Calculated properties

Compound	Space group	Case	Theory	Remark	Result
interstitial hydrogen near the Si₂N₂O/Si(001) heterointerface	-	Δz = 2.7 Å into Si from interface 1, 1 N bonded in the +1 state, 1 Si in the -1 state	TASK	one site in one model; shallow levels aren't counted; its depth differs with its charge	q(EF = E_VBM), Si 1 e; equilibrium charge state at EF = EC in Si -1 e
a free-standing (110) film of 6 cation layers cut from rutile (P42/mnm) SnO2	-	2×1 cell, bare, doped with 2 Ga for Sn and 1 O vacancy per 43 Å² cell, dopants in the second cation layer	LDA on r2SCAN+rVV10 geometries	the same calculation in r2SCAN+rVV10 missed its lab check	E_seg of Ga from mid-film, negative = favorable 0.048 eV per Ga
NH-terminated TiN(111) (1 ML of NH on the sites of the next N layer)	-	Cl atom (in AlCl2; bonded to Al; accepting an H bond from N; one of 2 alike) of the adsorbed product of the step N-H* + AlCl3 → N-AlCl2* + HCl, θ = 1.08 nm⁻²	r2SCAN+rVV10	an idealized termination; the product may have lower forms	r(Cl-Al) 2.18 angstrom; r(H···A) as hydrogen-bond acceptor from N–H 2.17 angstrom; perpendicular height above the outermost heavy atom of the adsorbate-free substrate 2.8 angstrom
a shorted capacitor of polar (Pca21) HfO2 (001) between RuAl(110) electrodes	-	8 cation planes thick, CsCl-type RuAl strained to fit the film, abrupt single-domain model, polarization counted from cubic fluorite, polarized from bottom to top, with one O moved from the film's outermost layer into the electrode at the bottom interface, one per 79 Å², neutral cell, planes counted from the interface that the polarization points away from	r2SCAN+rVV10	not checked against measurements	local band energy relative to EF in cation plane 1, with the defect minus without 0.05 eV; local band energy relative to EF in cation plane 2, with the defect minus without -0.01 eV; local band energy relative to EF in cation plane 3, with the defect minus without 0.01 eV; local band energy relative to EF in cation plane 4, with the defect minus without 0.02 eV; local band energy relative to EF in cation plane 5, with the defect minus without 0.02 eV; local band energy relative to EF in cation plane 6, with the defect minus without 0.02 eV
otherwise adsorbate-free InAs(110) surface	-	reaction H* → H(g) (desorption of a radical) at a surface In atom, next to an unterminated As atom, 1.57 nm² supercell	RPBE//r2SCAN+rVV10	not checked against measurements	desorption reaction energy 1.22 eV
Mo(PhMe)2 adsorbed on Mo(110) precovered with 9.1 H per nm²	-	1.75 nm² surface supercell	rev-vdW-DF2	-	nearest-neighbour C_ads–Mo_surf distance 2.26 angstrom; largest Mo-C bond length inside the adsorbate 2.43 angstrom; longest C-C bond length in the adsorbate 1.52 angstrom
wurtzite AlN	-	defect pair of Sc on the Al site and an Al-site vacancy (ScAl–VAl), charge -2, spin 1/2, about C1 symmetry, nucleus: Sc with 5 N at 1.93 to 2.72 Å, part of the defect, 4.36 Å from the atom with the most spin	r2SCAN on HSE06 geometries	-	net spin within the atom's Voronoi cell 0.001 electrons
periclase (MgO)	-	defect pair of Ti on the Mg site and an O-site vacancy (TiMg–VO), charge +1, spin 1/2, about C2v symmetry, nucleus: Mg with 5 O at 2.06 to 2.10 Å, 4.23 Å from the atom with the most spin	r2SCAN on HSE06 geometries	-	CQ(²⁵Mg) 3.28 MHz; net spin within the atom's Voronoi cell -0.021 electrons
interstitial H atom close to the interface of amorphous Al₂O₃ with single-layer MoS₂	-	1.0 Å into the amorphous Al2O3 from interface 1, bonded to 1 O at charge +1, bonded to 1 S at charge -1, Fermi level at the VBM of monolayer MoS2, against H2 molecules	HSE06+D3(BJ)	one site in one model; not converged with the cell's size; not checked against measurements	E_f (q = +1) -2.31 eV
Mo diffusion along the Σ3(111)[1-10] symmetric tilt GB in fcc Rh	-	-	RPBE	the same calculation in r2SCAN missed its lab check	migration barrier of the Mo_Rh–V_Rh complex in the [1-10] direction 1.86 eV; migration barrier of the Mo_Rh–V_Rh complex in the [11-2] direction 1.86 eV
the reaction 3 Hf(N(CH3)2)3Cp(g) + 3 N2H4(g) → Hf3N4(s) + 3 CpH(g) + 9/2 C2H4(g) + 9 HCN(g) + 15 H2(g) + 2 NH3(g)	-	-	RPBE//rev-vdW-DF2	this method missed its lab check, putting depositions too far uphill	reaction energy without zero-point or thermal corrections 13.09 eV; Gibbs reaction energy at 200 °C, all gases at 1 bar each -9.38 eV; Gibbs reaction energy at 300 °C, all gases at 1 bar each -13.15 eV; Gibbs reaction energy at 400 °C, all gases at 1 bar each -16.92 eV
clean Si-Co-Si trilayer-terminated CoSi₂(111)	-	C atom (bonded to 3 H and O; one of 4 alike) of intact adsorbed Ti(OMe)4, θ = 0.91 nm⁻²	PBEsol ΔSCF on r2SCAN+rVV10 geometries	not checked against measurements	core-level C 1s binding-energy shift (relative to C bonded to 3 H and O in gaseous Ti(OMe)4, after adding the adsorbate-free surface's work function) -0.21 eV
bare Si₀.₅Ge₀.₅(100) slab with surface dimers buckled in a p(2 × 2) pattern	-	surface Si atom (bonded to 3 Ge, and to F of the adsorbate; 0.5 Å below the adsorbate-free surface's top heavy atom) beside reacted BF3 (split into BF2 (on Ge) and F (on Si)), θ = 0.82 nm⁻²	r2SCAN ΔSCF on r2SCAN+rVV10 geometries	its lab check passed, but had no case like this; one random arrangement of the alloy; other products may be lower	Si 2p3/2 binding energy (referenced to the vacuum level of the adsorbate-free surface, calibrated to one measured line) 105.27 eV; EB(Si 2p3/2) − EB(substrate Si 2p3/2) 1.06 eV; ΔBE_initial(Si 2p3/2) vs. substrate peak 0.72 eV; Si 2p3/2 XPS shift due to final-state effects, measured from the substrate's own peak 0.34 eV
uncoated GaN(10-10) substrate	-	ordered monolayer of the phosphonic acid C6H2F5O3P (R-PO(OH)2 → RPO3H* + H*, R = pentafluorophenyl, H* on a surface anion), 2.43 molecules/nm², 2 per cell	rev-vdW-DF2	this kind of calculation missed its lab check; such tilts were far too large; protons moved, so the layer isn't quite the equation's product	mean chain tilt from the substrate normal 38 °
diffusion of the Si self-interstitial along the (114)[1-10] symmetric tilt grain boundary in C11b WSi2	-	-	r²SCAN	not checked against measurements; may depend on the cell's width	migration barrier in the easiest direction minus the bulk's, plus the segregation energy -3.76 eV
regular Si atom (as a self-trapping site) near the interface of HfO2/SiO2 on Si(110)	-	1.6 Å into amorphous SiO₂ from interface 3 (second SiO₂/HfO₂ interface), site bonded to 4 O	HSE	one site in one model	net magnetic moment (spin only) in charge state 0 0.00 μB
InP	F-43m, no. 216	copper on the indium sublattice at the In core of an undissociated 60° perfect dislocation, Burgers vector 1/2⟨110⟩, line along ⟨110⟩, glide plane (111), core structure: glide set, with a 5/7 ring and a single period, one defect per 16.7 Å of line	r²SCAN	this method missed its lab check in Si	Eb to the dislocation (Eb > 0 attractive), EF − E_VBM = 0.22 eV 1.44 eV; Eb to the dislocation (Eb > 0 attractive), EF − E_VBM = 0.89 eV 0.80 eV
HfO₄Si	I4₁/amd, no. 141	defect pair of F on the O site and La on the Hf site (FO–LaHf), charge 0, Cs symmetry, local vibrational mode: the only one, mainly a stretch of Si-F, in a phonon gap	RPBE at r2SCAN's lattice	its lab check passed, but had no case like this	harmonic frequency 772 cm^-1
gas-phase dissociation BMe2(dmae) → BMe(dmae) + CH3	-	dmae: 2-dimethylaminoethoxo	r2SCAN-D4//ωB97X-D3(BJ)	not checked against measurements	bond cleavage energy at 0 K 3.72 eV
α-cristobalite SiO2(101) with 4.9 single silanols per nm²	-	band of the Si-H stretch of SiH bonded to two N and O (one mode per cell) at the reacting site after the step O-SiMe3* + SiH(NMe2)3 → O-SiH(NMe2)2* + SiMe3(NMe2) (earlier: SiMe3(NMe2) binds at O-H and loses NMe2 as HNMe2), 1.6 nm² cell	GGA-PBEsol	not checked against measurements; the product may have lower forms; rough, from few k-points	integrated IR absorption intensity per cell, summed over both in-plane polarisations 680 km/mol
outward diffusive transport of F at the mixed Co–Si termination of CoSi(100)	-	4 F* per cell, areal density 5.1 nm⁻², weakest-binding F emerging from its minimum-energy site ≤ 2.15 Å deep to its minimum-energy surface site, other F* staying adsorbed	rev-vdW-DF2	not checked against measurements; the saddle leads to a state with another adatom moved	Ea (overall, without ZPE) 0.06 eV; zero-point energy (ZPE) contribution to the activation barrier -0.02 eV; pre-exponential factor at 300 °C 5.9e+12 s⁻¹
uncovered (0001) face of ruthenium	-	band of the C-O stretch of O bonded to C and Ru (2 modes per cell) at the reacting site after the step W(CO)5* → W(CO)4* + CO* (earlier: W(CO)6 dissociates at its bond to CO), 1.0 nm² supercell	r2SCAN+rVV10	such values missed their lab check in r2SCAN+rVV10; the product may have lower forms	minimum harmonic wavenumber among the band's modes 1519 cm^-1; harmonic wavenumber of the highest mode in the band 1534 cm^-1
Ir	Fm-3m	randomly placed Mo atoms on Ir sites, 5.8 per 100 lattice sites	LDA on PBEsol geometries	-	density of states at the Fermi level 0.86 states/(eV atom)
the reaction ZrCl2* → ZrCl* + Cl* on Al-terminated D023-ZrAl3(110)	-	-	rev-vdW-DF2	this method missed its lab check	activation barrier relative to the adsorbed reactant 0.70 eV